Simulation summary

1. ordered Hf0.5Zr0.5O2 (Pc, #7), O_i-O_i pair, polar orthorhombic phase, alternating Hf and Zr (001) planes, +2 charge state, 3-fold coordinated O site, C1 symmetry: RPBE at r2SCAN's lattice (remark: the structure may be metastable in r2SCAN) bond length O-O (the 3rd shortest at the defect, 96-site cell, one k-point) 1.495 Å, 2nd-shortest O-O bond length at the defect, 96-site cell, single k-point 1.476 Å, shortest O–O bond length at the defect (96-site supercell, single k-point) 1.468 Å
2. silanol-terminated SiO2 (α-cristobalite, (101) face) with 4.9 single ≡Si–OH sites per nm², O atom (in C6H18N3O3Zr; bonded to O and C; accepting an H bond from O) of the adsorbed product of the step O-Zr(NMe2)3* + O3 → O-Zr(NMe2)2(NMeCH2-OOOH)* (earlier: Zr(NMe2)4 binds at O-H and loses NMe2 as HNMe2), θ = 0.61 nm⁻²: r2SCAN+rVV10 (remark: the product may have lower forms) O-O bond distance 1.47 Å, O–C bond length 1.49 Å, H···A distance as acceptor A in O–H···A 1.70 Å, height above the topmost non-hydrogen atom of the adsorbate-free surface 1.9 Å